r2SCAN meta-GGA predicts that Cu substituting for Au in Nb2Ru2Au (P4/mbm) (1 in 6) has a DOS near E_F (about ±0.4 eV) of 0.620 states/eV per atom. GGA-PBEsol predicts that a neutral O interstitial in MgCu5Ga2 (P4/mmm) (32-atom cell) has a DOS near E_F (about ±0.4 eV) of 0.260 states/eV per atom. rev-vdW-DF2 gives Hf3ZrS4Te4 (Pm) a DOS near E_F (about ±0.4 eV) of 0.210 states/eV per atom. r2SCAN meta-GGA gives Pd6AgAl2 (Fmmm) a DOS near E_F (about ±0.4 eV) of 0.336 states/eV per atom, a Hill-averaged shear modulus G_H of 45.68 GPa, a Young's modulus (Voigt–Reuss–Hill average) of 125.4 GPa, a VRH Poisson's ratio of 0.372, a longitudinal acoustic velocity (polycrystalline average) of 4.745 km s⁻¹ and a transverse sound velocity v_t of the polycrystalline aggregate of 2.140 km s⁻¹. optB88-vdW predicts that LaPtSn (P31m) has a DOS near E_F (about ±0.4 eV) of 0.405 states/eV per atom. HSE06 hybrid DFT predicts that Cu5Al (P3m1) has a DOS near E_F (about ±0.4 eV) of 0.223 states/eV per atom. r2SCAN meta-GGA predicts that a neutral missing germanium atom (site 2 of 5) in SnGe11 (C222) (24-atom cell) has a DOS near E_F (about ±0.4 eV) of 0.194 states/eV per atom. r2SCAN+SOC predicts that silicon substituting for carbon (site 6 of 7) in Ta4Nb2VC7 (R3m) (4.76% Si) has a DOS near E_F (about ±0.4 eV) of 0.360 states/eV per atom. r2SCAN meta-GGA gives neutral antisite silicon on the carbon sublattice (site 2 of 7) in GeSi7C7Sn (Cm) (48-atom cell) a DOS near E_F (about ±0.4 eV) of 0.072 states/eV per atom. r2SCAN meta-GGA predicts that rhenium substituting for molybdenum (12-fold site) in Mo3Al8 (C2/m) (1 in 9) has a DOS near E_F (about ±0.4 eV) of 0.215 states/eV per atom. OFR2 gives neutral antisite silver on the tin sublattice in Ag3SnSe3 (R-3) (28-atom cell) a DOS near E_F (about ±0.4 eV) of 0.242 states/eV per atom. TM gives a neutral B interstitial in YTi3Pd12 (P4/mmm) (32-atom cell) a DOS near E_F (about ±0.4 eV) of 0.893 states/eV per atom. SOGGA predicts that a neutral missing tungsten atom (site 3 of 3) in TaW3S5Se3 (P3m1) (36-atom cell) has a DOS near E_F (about ±0.4 eV) of 0.360 states/eV per atom. r2SCAN meta-GGA predicts that tin substituting for magnesium (4-fold site) in beta′-Mg9Si5 (1 in 18) has a DOS near E_F (about ±0.4 eV) of 0.182 states/eV per atom. TASK gives neutral antisite aluminum on the magnesium sublattice in Mg3Y3PtCuAl (P3) (27-atom cell) a DOS near E_F (about ±0.4 eV) of 0.549 states/eV per atom. HSE06 hybrid DFT predicts that neutral antisite vanadium on the titanium sublattice (site 1 of 2) in Ti3VN4 (Cmmm) (32-atom cell) has a DOS near E_F (about ±0.4 eV) of 0.372 states/eV per atom. DFT-LDA predicts that neutral hydrogen at an interstitial site in Cu5AlP (P4/mmm) (28-atom cell) has a DOS near E_F (about ±0.4 eV) of 0.274 states/eV per atom. WC predicts that Hf2TaMoGe2 (Pmc21) has a DOS near E_F (about ±0.4 eV) of 0.295 states/eV per atom. HSE06 hybrid DFT predicts that V7Ru (Im-3m) has a DOS near E_F (about ±0.4 eV) of 1.047 states/eV per atom. vdW-DF3-opt1 predicts that IrPtGe (F-43m) has a DOS near E_F (about ±0.4 eV) of 0.340 states/eV per atom. BEEF-vdW gives La2CoGe2 (C2/m) a DOS near E_F (about ±0.4 eV) of 0.845 states/eV per atom. HSE06 hybrid DFT predicts that hafnium substituting for uranium in U3As4 (I-43d) (1 in 12) (remark: doubtful: the cells may be in different spin or electronic states, so their differences needn't come from the stated change) has a DOS near E_F (about ±0.4 eV) of 0.197 states/eV per atom, a spin polarisation of the electronic states near the Fermi level of 80.40 % and a largest on-site spin moment of 2.001 μ_B. r2SCAN+SOC gives YPd2Si (Pnma) a DOS near E_F (about ±0.4 eV) of 0.380 states/eV per atom. BEEF-vdW predicts that Mg5CuZn4 (P4/mmm) has a DOS near E_F (about ±0.4 eV) of 0.291 states/eV per atom. r2SCAN+rVV10 gives chlorine substituting for selenium (site 2 of 5) in TaSn4Se10 (P-3m1) (1 in 30) a DOS near E_F (about ±0.4 eV) of 0.262 states/eV per atom. GGA-PBEsol gives Ga substituting for Al in Ba2CaPt7Al2 (C2/m) (1 in 6) a DOS near E_F (about ±0.4 eV) of 0.388 states/eV per atom. r2SCAN meta-GGA gives a neutral missing platinum atom (site 2 of 3) in BaPt3 (C2/m) (36-atom cell) a DOS near E_F (about ±0.4 eV) of 0.517 states/eV per atom. BLYP predicts that Ni8CuAu (C2/m) has a DOS near E_F (about ±0.4 eV) of 1.426 states/eV per atom, a spin polarisation of the electronic states near the Fermi level of -56.83 % and a largest on-site spin moment of 0.599 μ_B. HSE06 hybrid DFT gives germanium substituting for gallium in Ti3GaCN (P-3m1) (1 in 8) a DOS near E_F (about ±0.4 eV) of 0.312 states/eV per atom. r2SCAN meta-GGA gives SrScPt2In (I-4m2) a DOS near E_F (about ±0.4 eV) of 0.613 states/eV per atom. GAM predicts that a neutral missing platinum atom (next to 6 Ca and 3 Sn) in CaPtSn (P31m) (27-atom cell) has a DOS near E_F (about ±0.4 eV) of 0.495 states/eV per atom. HSE06 hybrid DFT gives platinum substituting for iron (next to 1 Al and 13 Fe) in Fe8Al (I4/mmm) (1 in 24) a DOS near E_F (about ±0.4 eV) of 0.373 states/eV per atom, a spin polarisation of the electronic states near the Fermi level of -43.29 %, a total magnetization of the cell of 65.5 μ_B and a largest on-site spin moment of 3.072 μ_B.